At the PBE0 level, a neutral W vacancy (next to 3 Se and 3 Te) in W2SeTe3 in P3m1 (24-atom cell) shows a total spin magnetic moment of the cell of 0.000 μB and a largest single-site spin moment (m_max) of 0.000 μB.

At the PET-OMat-S (machine-learned potential) level, a neutral bismuth vacancy defect (site 2 of 2) in GeBi₂Se₄ in R3m (28 atoms per supercell, pure elements as reference) (remark: doubtful: it includes the strain energy of another functional's geometry) shows a formation energy E_f of 1.04 eV.